HgCoZr4 in I422 / MACE-MPA-0 (machine-learned potential) / lowest zone-center optical phonon frequency (negative if imaginary): 28.93 cm⁻¹
GaInAs2 in P3m1, on the lattice of InGaP2 / PET-MAD-S 1.6 (machine-learned potential) / lowest zone-center optical phonon frequency (negative if imaginary): 40.57 cm⁻¹
zincblende HgSe in F-43m, +4.5% biaxial strain in the (001) plane / PBE+D3 / lowest zone-center optical phonon frequency (negative if imaginary): 109.4 cm⁻¹
ZnBa2N2 in I4/mmm, -3% biaxial strain in the (100) plane / LDA / lowest zone-center optical phonon frequency (negative if imaginary): 45.13 cm⁻¹